{"formula": "ZrSbSe", "sg": "Immm", "case": "(100) surface, 3.8 Å film", "xc": "TASK", "work function [eV]": 3.55}
{"formula": "TiAl2", "sg": "Pmmn", "case": "(010) surface, 3.7 Å film", "xc": "r2SCAN meta-GGA", "work function [eV]": 3.76}
{"formula": "(110)-oriented ZrPtPdIn surface", "sg": "F-43m", "case": "4.6 Å film", "xc": "HSE06 hybrid DFT", "work function [eV]": 4.05}
{"formula": "SnSi4C3Ge2", "sg": "Imm2", "case": "sheet, 1 layer", "xc": "DFT-LDA", "remark": "doubtful", "work function [eV]": 4.39}
{"formula": "(11-20)-oriented Ti3NbC2N2 surface", "sg": "R3m", "case": "4.6 Å film", "xc": "DFT (PBEsol)", "work function [eV]": 3.75}
{"formula": "(0001)-oriented ScAl2Si2 surface", "sg": "P-3m1", "case": "12.3 Å film", "xc": "DFT (PBEsol)", "work function [eV]": 4.20}
{"formula": "(311)-oriented fluorite-type PtSn2 surface", "case": "9.7 Å film", "xc": "r2SCAN meta-GGA", "work function [eV]": 4.58}
{"formula": "LuHCl", "sg": "R-3m", "case": "atomically thin sheet, 1 layer", "xc": "optPBE-vdW", "remark": "doubtful", "work function [eV]": 3.35}
{"formula": "(101)-oriented MgHf2Ir3 surface", "sg": "P4/mmm", "case": "9.0 Å film", "xc": "MS0", "work function [eV]": 3.70}
{"formula": "(110)-oriented MnCo3Al4 surface", "sg": "P4/mmm", "case": "8.0 Å film", "xc": "DFT (PBEsol)", "work function [eV]": 4.88}
{"formula": "Pd5SnTe2", "case": "Pd_Sn⁰ in a sheet, 32-atom cell", "xc": "rev-vdW-DF2", "work function [eV]": 4.46}
{"formula": "(110)-oriented Co2ZnGe surface", "sg": "P4/mmm", "case": "4.0 Å film", "xc": "v2-sregTM", "work function [eV]": 4.62}
{"formula": "(110)-oriented Ti5Rh4Pt surface", "sg": "P4/mmm", "case": "8.2 Å film", "xc": "r2SCAN meta-GGA", "work function [eV]": 4.32}
{"formula": "Hf2CSi", "sg": "P63/mmc", "case": "(11-20) surface, 6.5 Å film", "xc": "DFT-LDA", "work function [eV]": 3.00}
{"formula": "(11-20)-oriented VMo3Ga2C2 surface", "sg": "P3m1", "case": "7.5 Å film", "xc": "DFT (PBEsol)", "work function [eV]": 4.09}
{"formula": "Mn5Rh", "sg": "P-62m", "case": "(10-10) surface, 15.1 Å film", "xc": "r2SCAN meta-GGA", "work function [eV]": 4.37}
{"formula": "(11-20)-oriented Ag5Al3 surface", "sg": "R3m", "case": "7.3 Å film", "xc": "HISS", "work function [eV]": 4.25}
{"formula": "(100)-oriented Y2Pd2In surface", "sg": "P4/mbm", "case": "11.5 Å film", "xc": "MS-B86bl", "work function [eV]": 3.06}
{"formula": "(001)-oriented PtSbTe surface", "sg": "P213", "case": "9.8 Å film", "xc": "r2SCAN+SOC", "work function [eV]": 4.60}
{"formula": "(11-20)-oriented Ru2CoNi surface", "sg": "P-6m2", "case": "7.8 Å film", "xc": "HSE06 hybrid DFT", "remark": "doubtful", "work function [eV]": 4.14}
{"formula": "(11-20)-oriented ordered In0.75Al0.25N surface", "sg": "R-3m", "case": "8.0 Å film", "xc": "vdW-DF3-opt1", "work function [eV]": 4.69}
{"formula": "(001)-oriented Ti3Ni2Si4 surface", "sg": "C2/m", "case": "13.6 Å film", "xc": "r2SCAN meta-GGA", "work function [eV]": 3.85}
{"formula": "(101)-oriented MgZr4Rh5 surface", "sg": "P4/mmm", "case": "12.7 Å film", "xc": "DFT (PBEsol)", "work function [eV]": 3.69}
{"formula": "(11-20)-oriented TaNi2P2 surface", "sg": "P-3m1", "case": "14.6 Å film", "xc": "HSE06 hybrid DFT", "work function [eV]": 4.84}